Calculated properties

At the r²SCAN+rVV10 level, CrP2Se6 in R3 (+3% biaxial strain in the (0001) plane, other dimensions held) shows a computed band gap of 0.00 eV.
According to DFT (PBEsol), Hg2PbS3 in P-3m1 has a computed band gap of 0.00 eV.